Simulation summary

We ran DFT-r2SCAN on an In atom (bonded to 6 O; to 5 O without the defect; 3.77 Å from the defect) at an O vacancy (charge +2; the missing O was bonded to 3 In and 1 Zn; nearest metals In at 2.0 Å, Zn at 2.2 Å, In at 2.4 Å, In at 2.5 Å and In at 3.5 Å) in amorphous In-Zn mixed oxide with a molar In-to-Zn ratio of 1:1 (remark: such values missed their lab check, which had only other elements; a learned potential made the glass) and found that its ¹¹⁵In quadrupole coupling C_Q (eQV_zz/h) is 194 MHz and its EFG asymmetry parameter η is 0.61.